DFT results

Task: estimate the HSE06 on r2SCAN+rVV10 geometries result for Sr/Mo-codoped ZrO$_2$ in the antipolar Pbca phase, 3.12 cation% Sr and 3.12 cation% Mo (unstressed, disorder represented by a single Zr$_{30}$SrMoO$_{64}$ quasirandom cell) (remark: not checked against measurements).
Answer: relative energy (polar Pca2_1 phase = 0) -6.2 meV per formula unit

Q: What does DFT-r2SCAN give for Cr$_{Ga}$ in zinc-blende gallium arsenide in No. 216 (ground-state configuration in each charge state)?
A: The transition level ε(0/-) measured from the VBM is 0.66 eV, the d(E$_T$ − E$_V$)/dp, 0/-1 level is 13 meV/GPa and the d[E$_C$ − ε(0/-1)]/dP is 97 meV/GPa.
Experimentally, GaAs (F-43m) has a defect level above the valence band of 0.76 eV (for Cr, acceptor, 0/-, Ga site).

Task: estimate the DFT-PBEsol result for the band of the symmetric N-H stretch of weakly hydrogen-bonded NH2 bonded to Si (3 modes per cell) at the reacting site before the step N-H* + Si(nPr)(OMe)3 → N-Si(nPr)(OMe)2* + MeOH on β-Si$_3$N$_4$(0001) with 6.0 NH$_2$/nm² and 6.0 NH/nm² (supercell cross-section 1.5 nm²) (remark: such values missed their lab check in r2SCAN+rVV10).
Answer: harmonic freq. (intensity-weighted avg.) 3366 1/cm

Q: What does PBEsol on HSE06 geometries give for Te$_{O}$ in baddeleyite-type hafnium oxide (charge -1, spin 1/2, on the O site with 3 Hf at a mean 2.08 Å, about C1 symmetry, nucleus: Hf with 6 O at 2.10 to 2.24 Å and 1 Te at 2.58 Å, with the most spin) (remark: hardly checked against measurements for such a metal; the orbital term is left out, and may be large; the isotropic part lacks core polarization)?
A: The ¹⁷⁷Hf Fermi contact hyperfine interaction is -5.83 MHz and the axial part (A∥ − A$_{iso}$)/2 of the ¹⁷⁷Hf hyperfine tensor is -6.51 MHz.